Simulation summary

DFT (r2SCAN) predicts that O on Si's site at the 90° Shockley partial in Si (Fd-3m) (Burgers vector 1/6⟨112⟩, line along ⟨110⟩, glide plane (111), core structure: glide set, with the double-period reconstruction, one defect per 15.4 Å of line) (remark: not checked against measurements) has a transition level above the bulk valence band (0/-1, in the bulk) of 0.55 eV.